Calculated properties

## a-InGaZnO (In:Ga:Zn = 2:3:1), O atom (neighbours Ga at 1.88 Å (which has 4 O), In at 2.08 Å (6 O), In at 2.16 Å (5 O); 3.24 Å from the defect) at an O vacancy holding two H (charge +1; as H2; the missing O was bonded to 1 In, 2 Ga and 1 Zn; nearest metals Ga at 2.1 Å, Ga at 2.3 Å, In at 2.4 Å, Zn at 2.8 Å and Ga at 3.4 Å)
HSE06 on r2SCAN geometries results
remark: a learned potential made the glass; this form is never the stable one in HSE06
s-like net spin within the atom's PAW radius: 0.012 electrons
on-site p spin magnetisation within the PAW radius: 0.041 electrons

## a-InGaZnO (In:Ga:Zn = 1:3:2), In atom (neighbours O at 2.06, 2.06, 2.07, 2.23 and 2.38 Å; nearest metal Ga at 3.05 Å; 3.43 Å from the defect) at an O vacancy (charge +1; the missing O was bonded to 1 In, 1 Ga and 1 Zn; nearest metals Ga at 1.7 Å, Zn at 2.0 Å, In at 2.5 Å, Ga at 3.1 Å and In at 3.4 Å)
LAK on r2SCAN geometries results
remark: a learned potential made the glass; this form is never the stable one in HSE06
s-like net spin within the atom's PAW radius: -0.001 electrons
on-site p spin magnetisation within the PAW radius: -0.003 electrons
d spin density integrated over the atom's PAW sphere: 0.000 electrons

## a-InGaZnO (In:Ga:Zn = 1:2:1), Ga atom (neighbours O at 1.88, 1.91 and 1.96 Å; nearest metal Zn at 2.94 Å; 1.93 Å from the defect) with the most spin in its sphere at an O vacancy (charge +1; the missing O was bonded to 1 In, 1 Ga and 1 Zn; nearest metals Ga at 1.9 Å, Zn at 2.0 Å, In at 2.9 Å, Ga at 3.1 Å and Ga at 3.2 Å)
r2SCAN results
remark: a learned potential made the glass; this form is never the stable one in HSE06
s-like net spin within the atom's PAW radius: 0.118 electrons
on-site p spin magnetisation within the PAW radius: 0.106 electrons
d spin density integrated over the atom's PAW sphere: 0.008 electrons

## indium zinc oxide (amorphous, 1 In per 2 Zn), Zn atom (neighbours O at 1.93, 1.94, 2.07 and 2.08 Å; H at 1.79 Å; nearest metal Zn at 2.99 Å; 1.79 Å from the defect) at interstitial H (charge 0; as H on metal; nearest metals Zn at 1.8 Å, Zn at 2.0 Å, In at 2.2 Å, Zn at 3.1 Å and Zn at 3.1 Å)
r2SCAN results
remark: a learned potential made the glass; the structure isn't a minimum in HSE06; this form is never the stable one in HSE06
s-like net spin within the atom's PAW radius: -0.012 electrons
on-site p spin magnetisation within the PAW radius: -0.002 electrons
d spin density integrated over the atom's PAW sphere: 0.074 electrons

## amorphous In-Ga oxide (In:Ga = 1:1), O atom (neighbours Ga at 1.84 Å (which has 4 O), In at 2.02 Å (3 O), In at 2.25 Å (5 O); 4.25 Å from the defect) at interstitial H (charge 0; as a hydroxyl; nearest metals Ga at 2.4 Å, Ga at 2.6 Å, In at 2.7 Å, In at 2.8 Å and Ga at 2.8 Å)
r2SCAN results
remark: a learned potential made the glass; this form is never the stable one in HSE06
s-like net spin within the atom's PAW radius: 0.005 electrons
on-site p spin magnetisation within the PAW radius: 0.051 electrons

## a-InGaZnO (In:Ga:Zn = 3:1:1), O atom (neighbours In at 2.11 Å (which has 6 O), In at 2.13 Å (4 O), In at 2.26 Å (5 O); 2.68 Å from the defect) at an O vacancy (charge +1; the missing O was bonded to 3 In; nearest metals In at 2.1 Å, In at 2.1 Å, In at 2.1 Å, Ga at 3.5 Å and In at 3.8 Å)
LAK on r2SCAN geometries results
remark: a learned potential made the glass; this form is never the stable one in HSE06
s-like net spin within the atom's PAW radius: 0.009 electrons
on-site p spin magnetisation within the PAW radius: 0.079 electrons

## amorphous Ga2O3, Ga atom (neighbours O at 1.94, 1.94, 1.98, 1.99, 2.02 and 2.11 Å; nearest metal Ga at 2.77 Å; 2.63 Å from the defect) at interstitial H (charge 0; as a hydroxyl; nearest metals Ga at 2.1 Å, Ga at 2.5 Å, Ga at 2.6 Å, Ga at 3.0 Å and Ga at 3.0 Å)
HSE06 on r2SCAN geometries results
remark: a learned potential made the glass; it may ionize in a larger cell; this form is never the stable one in HSE06
s-like net spin within the atom's PAW radius: 0.004 electrons
on-site p spin magnetisation within the PAW radius: 0.002 electrons
d spin density integrated over the atom's PAW sphere: 0.001 electrons

## melt-quenched amorphous InGaZnO$_4$ (quench rate 270 K/ps), In atom (neighbours O at 2.03, 2.03, 2.09 and 2.41 Å; nearest metal In at 2.83 Å; 3.02 Å from the defect) at an O vacancy holding one H (charge 0; as H on metal; the missing O was bonded to 1 In, 1 Ga and 1 Zn; nearest metals Zn at 1.4 Å, Ga at 2.0 Å, In at 3.0 Å, In at 3.2 Å and Ga at 3.3 Å)
r2SCAN results
remark: a learned potential made the glass; it may ionize in a larger cell; this form is never the stable one in HSE06
s-like net spin within the atom's PAW radius: 0.041 electrons
on-site p spin magnetisation within the PAW radius: 0.041 electrons
d spin density integrated over the atom's PAW sphere: 0.013 electrons

## a-InGaZnO (In:Ga:Zn = 1:1:4), O atom (neighbours Ga at 1.81 Å (which has 3 O), Zn at 2.02 Å (5 O), In at 2.14 Å (5 O); 2.98 Å from the defect) at an O vacancy (charge +1; the missing O was bonded to 2 Ga and 1 Zn; nearest metals Ga at 1.6 Å, Zn at 1.8 Å, Ga at 2.0 Å, Ga at 3.3 Å and Ga at 3.4 Å)
r2SCAN results
remark: a learned potential made the glass; it may ionize in a larger cell; this form is never the stable one in HSE06
s-like net spin within the atom's PAW radius: 0.004 electrons
on-site p spin magnetisation within the PAW radius: 0.057 electrons

## amorphous Ga-Zn oxide (Ga:Zn = 5:1), Ga atom (neighbours O at 1.85, 1.88, 1.90 and 2.28 Å; nearest metal Ga at 2.91 Å; 4.4 Å from the defect) with the most spin in its sphere at an O vacancy holding one H (charge 0; as H on metal; the missing O was bonded to 3 Ga; nearest metals Ga at 1.8 Å, Ga at 1.9 Å, Ga at 2.3 Å, Ga at 2.9 Å and Ga at 3.3 Å)
HSE06 on r2SCAN geometries results
remark: a learned potential made the glass; this form is never the stable one in HSE06
s-like net spin within the atom's PAW radius: 0.089 electrons
on-site p spin magnetisation within the PAW radius: 0.098 electrons
d spin density integrated over the atom's PAW sphere: 0.015 electrons

## gallium zinc oxide (amorphous, 1 Ga per 2 Zn), Ga atom (neighbours O at 1.79, 1.81, 1.85 and 1.91 Å; nearest metal Zn at 2.78 Å; 3.56 Å from the defect) at an O vacancy (charge +1; the missing O was bonded to 2 Ga and 2 Zn; nearest metals Ga at 1.7 Å, Zn at 2.4 Å, Zn at 2.7 Å, Ga at 2.9 Å and Zn at 3.3 Å)
LAK on r2SCAN geometries results
remark: a learned potential made the glass; it may ionize in a larger cell; this form is never the stable one in HSE06
s-like net spin within the atom's PAW radius: 0.001 electrons
on-site p spin magnetisation within the PAW radius: 0.001 electrons
d spin density integrated over the atom's PAW sphere: 0.001 electrons

## gallium zinc oxide (amorphous, 1 Ga per 5 Zn), Zn atom (neighbours O at 1.92, 1.96 and 1.98 Å; nearest metal Zn at 2.64 Å; 2.08 Å from the defect) at an O vacancy (charge +1; the missing O was bonded to 4 Zn; nearest metals Zn at 1.7 Å, Zn at 1.9 Å, Zn at 2.1 Å, Zn at 2.5 Å and Zn at 3.4 Å)
HSE06 on r2SCAN geometries results
remark: a learned potential made the glass; this form is never the stable one in HSE06
s-like net spin within the atom's PAW radius: 0.033 electrons
on-site p spin magnetisation within the PAW radius: 0.047 electrons
d spin density integrated over the atom's PAW sphere: 0.009 electrons

## amorphous In-Ga-Zn oxide (In:Ga:Zn = 1:3:6), Zn atom (neighbours O at 1.92, 1.93 and 1.99 Å; H at 1.73 Å; nearest metal Zn at 2.88 Å; 1.73 Å from the defect) at interstitial H (charge 0; as H on metal; nearest metals Zn at 1.7 Å, Zn at 1.7 Å, Zn at 2.8 Å, Zn at 3.0 Å and Zn at 3.1 Å)
HSE06 on r2SCAN geometries results
remark: a learned potential made the glass; the structure isn't a minimum in HSE06; this form is never the stable one in HSE06
s-like net spin within the atom's PAW radius: -0.006 electrons
on-site p spin magnetisation within the PAW radius: 0.011 electrons
d spin density integrated over the atom's PAW sphere: 0.028 electrons

## amorphous In-Ga-Zn oxide (In:Ga:Zn = 1:1:2), O atom (neighbours Ga at 1.83 Å (which has 4 O), Ga at 1.90 Å (4 O), Zn at 1.92 Å (3 O); 2.69 Å from the defect) at an O vacancy holding two H (charge +1; as two H on metals; the missing O was bonded to 1 Ga and 2 Zn; nearest metals Ga at 1.9 Å, Zn at 2.0 Å, Zn at 2.2 Å, Zn at 3.2 Å and Ga at 3.3 Å)
r2SCAN results
remark: a learned potential made the glass; the structure isn't a minimum in HSE06; this form is never the stable one in HSE06
s-like net spin within the atom's PAW radius: 0.001 electrons
on-site p spin magnetisation within the PAW radius: 0.060 electrons

## indium gallium oxide (amorphous, 3 In per 1 Ga), In atom (neighbours O at 2.09, 2.11, 2.16, 2.17 and 2.58 Å; nearest metal In at 2.90 Å; 3.7 Å from the defect) at an O vacancy holding one H (charge 0; as H on metal; the missing O was bonded to 2 In and 2 Ga; nearest metals Ga at 2.0 Å, In at 2.3 Å, Ga at 2.4 Å, In at 2.4 Å and Ga at 3.4 Å)
HSE06 on r2SCAN geometries results
remark: a learned potential made the glass; it may ionize in a larger cell; this form is never the stable one in HSE06
s-like net spin within the atom's PAW radius: 0.050 electrons
on-site p spin magnetisation within the PAW radius: 0.044 electrons
d spin density integrated over the atom's PAW sphere: 0.015 electrons

## indium zinc oxide (amorphous, 1 In per 5 Zn), H atom (neighbours Zn at 1.74 Å (which has 4 O), Zn at 2.23 Å (4 O); nearest O at 2.25 and 2.30 Å) with the most spin in its sphere at interstitial H (charge 0; as H on metal; nearest metals Zn at 1.7 Å, Zn at 2.2 Å, Zn at 2.6 Å, In at 2.6 Å and Zn at 2.6 Å)
r2SCAN results
remark: a learned potential made the glass; this form is never the stable one in HSE06
s-like net spin within the atom's PAW radius: 0.233 electrons

## a-InGaZnO (In:Ga:Zn = 4:1:1), O atom (neighbours In at 2.15 Å (which has 5 O), In at 2.18 Å (5 O), Zn at 2.20 Å (5 O), In at 2.34 Å (6 O); 6.32 Å from the defect) at an O vacancy holding one H (charge 0; as H on metal; the missing O was bonded to 3 In and 1 Zn; nearest metals Zn at 1.6 Å, In at 2.1 Å, In at 2.2 Å, In at 3.6 Å and In at 3.6 Å)
LAK on r2SCAN geometries results
remark: a learned potential made the glass; this form is never the stable one in HSE06
s-like net spin within the atom's PAW radius: 0.006 electrons
on-site p spin magnetisation within the PAW radius: 0.089 electrons

## a-InGaZnO (In:Ga:Zn = 2:1:2), Ga atom (neighbours O at 1.84, 1.85 and 1.89 Å; nearest metal Zn at 3.09 Å; 1.8 Å from the defect) with the most spin in its sphere at an O vacancy (charge +1; the missing O was bonded to 2 In, 1 Ga and 1 Zn; nearest metals Ga at 1.8 Å, Zn at 1.9 Å, In at 2.7 Å, In at 2.7 Å and Zn at 3.3 Å)
r2SCAN results
remark: a learned potential made the glass; this form is never the stable one in HSE06
s-like net spin within the atom's PAW radius: 0.049 electrons
on-site p spin magnetisation within the PAW radius: 0.065 electrons
d spin density integrated over the atom's PAW sphere: 0.012 electrons

## gallium zinc oxide (amorphous, 1 Ga per 1 Zn), O atom (neighbours Ga at 1.82 Å (which has 3 O), Ga at 1.88 Å (4 O), Zn at 2.03 Å (3 O); 2.59 Å from the defect) at an O vacancy (charge +1; the missing O was bonded to 2 Ga and 2 Zn; nearest metals Ga at 1.9 Å, Zn at 1.9 Å, Zn at 2.5 Å, Zn at 3.0 Å and Ga at 3.1 Å)
HSE06 on r2SCAN geometries results
remark: a learned potential made the glass; this form is never the stable one in HSE06
s-like net spin within the atom's PAW radius: 0.011 electrons
on-site p spin magnetisation within the PAW radius: 0.075 electrons

## indium zinc oxide (amorphous, 1 In per 1 Zn), O atom (neighbours Zn at 1.99 Å (which has 4 O), Zn at 2.07 Å (4 O), In at 2.18 Å (6 O), In at 2.26 Å (4 O); 2.71 Å from the defect) at an O vacancy (charge +1; the missing O was bonded to 2 In and 1 Zn; nearest metals In at 2.0 Å, Zn at 2.1 Å, In at 2.2 Å, In at 3.1 Å and In at 3.3 Å)
r2SCAN results
remark: a learned potential made the glass; it may ionize in a larger cell; this form is never the stable one in HSE06
s-like net spin within the atom's PAW radius: 0.005 electrons
on-site p spin magnetisation within the PAW radius: 0.058 electrons

## indium zinc oxide (amorphous, 1 In per 3 Zn), Zn atom (neighbours O at 1.87, 1.94, 2.00 and 2.10 Å; nearest metal Zn at 2.83 Å; 3.14 Å from the defect) at interstitial H (charge 0; as H on metal; nearest metals Zn at 1.7 Å, Zn at 2.0 Å, Zn at 2.0 Å, Zn at 2.7 Å and Zn at 3.1 Å)
r2SCAN results
remark: a learned potential made the glass; the structure isn't a minimum in HSE06; this form is never the stable one in HSE06
s-like net spin within the atom's PAW radius: -0.001 electrons
on-site p spin magnetisation within the PAW radius: -0.002 electrons
d spin density integrated over the atom's PAW sphere: 0.004 electrons

## indium gallium oxide (amorphous, 1 In per 2 Ga), In atom (neighbours O at 2.09, 2.15, 2.18 and 2.20 Å; nearest metal Ga at 3.23 Å; 1.9 Å from the defect) with the most spin in its sphere at an O vacancy (charge +1; the missing O was bonded to 1 In and 2 Ga; nearest metals In at 1.9 Å, Ga at 1.9 Å, Ga at 2.3 Å, Ga at 3.1 Å and Ga at 3.7 Å)
r2SCAN results
remark: a learned potential made the glass; this form is never the stable one in HSE06
s-like net spin within the atom's PAW radius: 0.073 electrons
on-site p spin magnetisation within the PAW radius: 0.052 electrons
d spin density integrated over the atom's PAW sphere: 0.014 electrons

## indium zinc oxide (amorphous, 2 In per 1 Zn), Zn atom (neighbours O at 1.87, 1.94 and 2.00 Å; nearest metal In at 2.96 Å; 2.36 Å from the defect) at an O vacancy holding one H (charge 0; as H on metal; the missing O was bonded to 3 In; nearest metals In at 1.7 Å, Zn at 2.4 Å, In at 2.5 Å, Zn at 2.5 Å and Zn at 3.2 Å)
LAK on r2SCAN geometries results
remark: a learned potential made the glass; the structure isn't a minimum in HSE06; it may ionize in a larger cell; this form is never the stable one in HSE06
s-like net spin within the atom's PAW radius: -0.004 electrons
on-site p spin magnetisation within the PAW radius: 0.009 electrons
d spin density integrated over the atom's PAW sphere: 0.019 electrons

## a-InGaZnO (In:Ga:Zn = 1:4:1), O atom (neighbours Ga at 1.83 Å (which has 3 O), Ga at 1.86 Å (4 O), Zn at 1.99 Å (4 O); 2.99 Å from the defect) at an O vacancy (charge +1; the missing O was bonded to 3 Ga; nearest metals Ga at 1.8 Å, Ga at 2.4 Å, Ga at 2.8 Å, Ga at 2.9 Å and Ga at 3.1 Å)
r2SCAN results
remark: a learned potential made the glass; this form is never the stable one in HSE06
s-like net spin within the atom's PAW radius: 0.005 electrons
on-site p spin magnetisation within the PAW radius: 0.055 electrons

## a-InGaZnO (In:Ga:Zn = 4:2:3), O atom (neighbours Ga at 1.87 Å (which has 3 O), Zn at 2.08 Å (5 O), In at 2.12 Å (6 O), In at 2.28 Å (6 O); 3.2 Å from the defect) at an O vacancy (charge +1; the missing O was bonded to 1 In, 1 Ga and 1 Zn; nearest metals Ga at 1.9 Å, Zn at 2.4 Å, In at 2.5 Å, Zn at 2.9 Å and In at 3.5 Å)
HSE06 on r2SCAN geometries results
remark: a learned potential made the glass; it may ionize in a larger cell; this form is never the stable one in HSE06
s-like net spin within the atom's PAW radius: 0.006 electrons
on-site p spin magnetisation within the PAW radius: 0.038 electrons

## a-InGaZnO (In:Ga:Zn = 5:1:3), O atom (neighbours Ga at 1.81 Å (which has 4 O), Zn at 1.94 Å (4 O), In at 2.27 Å (5 O); 2.98 Å from the defect) at an O vacancy (charge +1; the missing O was bonded to 4 In; nearest metals In at 2.0 Å, In at 2.0 Å, In at 2.3 Å, In at 3.6 Å and In at 3.7 Å)
HSE06 on r2SCAN geometries results
remark: a learned potential made the glass; it may ionize in a larger cell; this form is never the stable one in HSE06
s-like net spin within the atom's PAW radius: 0.006 electrons
on-site p spin magnetisation within the PAW radius: 0.042 electrons

## indium gallium oxide (amorphous, 2 In per 1 Ga), In atom (neighbours O at 2.06, 2.09, 2.17, 2.17 and 2.46 Å; nearest metal Ga at 3.11 Å; 3.68 Å from the defect) at an O vacancy holding one H (charge 0; as H on metal; the missing O was bonded to 2 In and 1 Ga; nearest metals In at 1.9 Å, In at 2.0 Å, Ga at 2.7 Å, In at 3.4 Å and In at 3.6 Å)
HSE06 on r2SCAN geometries results
remark: a learned potential made the glass; it may ionize in a larger cell; this form is never the stable one in HSE06
s-like net spin within the atom's PAW radius: 0.010 electrons
on-site p spin magnetisation within the PAW radius: 0.016 electrons
d spin density integrated over the atom's PAW sphere: 0.009 electrons

## amorphous In-Zn oxide (In:Zn = 5:1), In atom (neighbours O at 2.12, 2.15, 2.16, 2.20, 2.25 and 2.49 Å; nearest metal Zn at 3.04 Å; 5.0 Å from the defect) at an O vacancy (charge +1; the missing O was bonded to 3 In; nearest metals In at 2.1 Å, In at 2.5 Å, In at 2.6 Å, In at 3.1 Å and In at 3.3 Å)
r2SCAN results
remark: a learned potential made the glass; it may ionize in a larger cell; this form is never the stable one in HSE06
s-like net spin within the atom's PAW radius: 0.004 electrons
on-site p spin magnetisation within the PAW radius: 0.000 electrons
d spin density integrated over the atom's PAW sphere: 0.000 electrons

## amorphous In-Ga-Zn oxide (In:Ga:Zn = 5:1:6), In atom (neighbours O at 2.05, 2.06, 2.07 and 2.10 Å; nearest metal Ga at 3.16 Å; 2.16 Å from the defect) at an O vacancy (charge +1; the missing O was bonded to 2 In and 2 Zn; nearest metals In at 2.0 Å, Zn at 2.1 Å, In at 2.2 Å, Zn at 2.6 Å and Ga at 3.6 Å)
HSE06 on r2SCAN geometries results
remark: a learned potential made the glass; this form is never the stable one in HSE06
s-like net spin within the atom's PAW radius: 0.009 electrons
on-site p spin magnetisation within the PAW radius: 0.004 electrons
d spin density integrated over the atom's PAW sphere: 0.004 electrons

## a-InGaZnO (In:Ga:Zn = 3:1:2), In atom (neighbours O at 2.12, 2.12 and 2.16 Å; H at 2.25 Å; nearest metal In at 3.11 Å; 1.95 Å from the defect) with the most spin in its sphere at an O vacancy holding one H (charge 0; as H on metal; the missing O was bonded to 3 In; nearest metals In at 2.0 Å, In at 2.2 Å, In at 2.4 Å, Zn at 3.4 Å and Zn at 3.5 Å)
LAK on r2SCAN geometries results
remark: a learned potential made the glass; it may ionize in a larger cell; this form is never the stable one in HSE06
s-like net spin within the atom's PAW radius: 0.226 electrons
on-site p spin magnetisation within the PAW radius: 0.079 electrons
d spin density integrated over the atom's PAW sphere: -0.010 electrons

## amorphous In-Ga-Zn oxide (In:Ga:Zn = 2:1:1), In atom (neighbours O at 2.11, 2.13, 2.15, 2.21 and 2.30 Å; nearest metal Ga at 3.04 Å; 2.28 Å from the defect) at an O vacancy (charge +1; the missing O was bonded to 2 In and 2 Zn; nearest metals In at 2.1 Å, Zn at 2.2 Å, In at 2.3 Å, Zn at 2.5 Å and Zn at 3.5 Å)
r2SCAN results
remark: a learned potential made the glass; it may ionize in a larger cell; this form is never the stable one in HSE06
s-like net spin within the atom's PAW radius: 0.026 electrons
on-site p spin magnetisation within the PAW radius: 0.014 electrons
d spin density integrated over the atom's PAW sphere: 0.005 electrons